Simulation summary

- C at the Σ13(510)[001] symmetric tilt GB in bcc Mo, interstitially segregated, 1.32 solute atoms per square nanometre: DFT-r2SCAN closest C-Mo approach 2.22 Å, C solute Bader net charge -1.51 e, Δδ_n (normal expansion, relative to clean GB) 0.03 Å